DFT results

compound & system & method & remark & result \\
\hline
clean Ge(111)-2×2 with adatoms & reaction H2Se(g) → SeH* + H* (dissociative adsorption; SeH goes to the Ge adatom and H to the Ge rest atom) at an adatom and the nearest rest atom (bare Ge and bare Ge), 1.66 nm² cell & transition-state theory on HSE06-D3(BJ)//r2SCAN+rVV10 & r2SCAN+rVV10 missed its lab check on barriers & common logarithm of the barrier-crossing frequency per free site, in s⁻¹, from the gas at 1 Torr and 300 °C 4.6; common logarithm of the barrier-crossing frequency per free site, in s⁻¹, from the gas at 1 Torr and 400 °C 4.2; common logarithm of the barrier-crossing frequency per free site, in s⁻¹, from the gas at 1 Torr and 500 °C 3.9; log10 k (s⁻¹) for barrier crossing from the adsorbed state, 300 °C 10.2; log10 k (s⁻¹) for barrier crossing from the adsorbed state, 400 °C 10.3; log10 k (s⁻¹) for barrier crossing from the adsorbed state, 500 °C 10.3 \\
interstitial Ti in amorphous Al$_2$O$_3$ & charge +1, Fermi level at the gap centre, ⟨lowest-energy site⟩ averaged over the simulation cells & DFT-r2SCAN & not checked against measurements; a learned potential made the glass; charge or spin leaves the guest in some cells & solution energy relative to bulk Ti 0.32 eV; solution energy relative to a free Ti atom -4.32 eV \\
m-hafnia & nearest-neighbor Li$_{i}$–Sr$_{Hf}$ pair, net magnetization 0 μB (q = +1), 1 μB (q = 0) & HISS & one charge is never the lowest (negative U); one vibration describes it poorly; such values missed their lab check & effective phonon frequency ħΩ for charge state +1 in the +1/0 configuration coordinate diagram 67 meV; Huang–Rhys S of the final charge state 0 after a vertical transition at the geometry of charge state +1 100; effective phonon frequency ħΩ for charge state 0 in the +1/0 configuration coordinate diagram 43 meV \\
bare GaN(10$\bar{1}$0) surface & surface N atom (bonded to 3 Ga, and to Al of the adsorbate; level with the adsorbate-free surface's top heavy atom; one of 2 alike) beside reacted AlCl3 (split into AlCl2 (on Ga and N) and Cl (on Ga)), at a coverage of 1.01/nm² & HSE06 ΔSCF on r2SCAN+rVV10 geometries & its lab check passed, but had no case like this; other products may be lower & N 1s binding energy (referenced to the vacuum level of the adsorbate-free surface, calibrated to one measured line) 401.73 eV; N 1s binding energy shift relative to the substrate peak -0.06 eV \\